{"formula": "thermal ALD of Ni on Ni(111) from Ni(acac)2, then O2, then NH3", "case": "doses: 10 Pa for 2 s then 100 Pa for 10 s then 100 Pa for 10 s, with 5 s purges, acac: acetylacetonate", "xc": "a mean-field microkinetic model on optB88-vdW//rev-vdW-DF2 (worse than guessing on published processes)", "remark": "this model missed its lab check; the model has no sink for the precursor's carbon, so any that stays limits growth; saturation is unsure, as dense layers rebuild the surface; self-limited growth", "net Ni growth per cycle (200 °C) [atoms/nm²]": 1.3, "net Ni growth per cycle (300 °C) [atoms/nm²]": 1.9, "net Ni growth per cycle (400 °C) [atoms/nm²]": 2.5}